Computed values

tetragonal Sr₂Ag [I4/mcm, tetragonal] by PBEsol (remark: without LO-TO splitting) => highest zone-center phonon 119 cm⁻¹
orthorhombic Ti₃MoIr₂ [Cmmm, orthorhombic], +1% isotropic strain within the (001) plane by MACE-MPA-0 (machine-learned potential) (remark: without LO-TO splitting) => highest zone-center phonon 239 cm⁻¹